Calculated properties

* HCO on Ru(10-15) at an initial Cp coverage of 1.8 nm⁻², supercell area of 1.69 nm²: rev-vdW-DF2 minimum adsorbate–surface C–Ru distance 2.09 Å, minimum adsorbate–surface H–Ru distance 1.84 Å, minimum adsorbate–surface O–Ru distance 2.15 Å, C–H bond length in the adsorbate 1.22 Å, C–O bond length in the adsorbate 1.36 Å